Computed values

amorphous SiO2 with 4.1 OH per nm², band of the rock of CH3 bonded to N (mixed with the rock of CH3 bonded to C; rock of CH2 bonded to C and N; the lower in wavenumber of 2 such; 4 modes per cell) at the reacting site before the step (O)2Hf(NEtMe)2* + H2O → (O)2Hf(NEtMe)(OH)* + HNEtMe (earlier: Hf(NEtMe)4 binds at O-H and loses NEtMe as HNEtMe, then the grafted group loses NEtMe as HNEtMe to another O-H), 1.5 nm² cell / PBEsol (remark: such values missed their lab check in r2SCAN+rVV10; one small patch, and a learned potential made the glass) / harmonic wavenumber (intensity-weighted mean): 1092 cm-1